amorphous InGaZnO4, Zn atom (bonded to 6 O at 2.02 to 2.36 Å), defect-free, quenched sample 5 by r2SCAN (remark: such values missed their lab check; a learned potential made the glass) → electric quadrupole interaction constant C_Q(⁶⁷Zn) 16.0 MHz, asymmetry parameter η of the electric field gradient tensor 0.39